First-principles data

aqueous [VOCl(H2O)4]⁺, distorted octahedral, doublet; ωB97M-V/SMD//B3LYP-D4 with no outer waters; Wiberg bond order from V to Cl 0.60; Wiberg bond order from V to oxo 2.14; lowest Wiberg bond order from V to water 0.15; highest Wiberg bond order from V to water 0.34
aqueous [VCl2(H2O)4] complex, octahedral coordination, spin quartet; ωB97M-V/SMD//B3LYP-D4 with no outer waters; Wiberg bond order from V to Cl 0.36; Wiberg bond order from V to water 0.23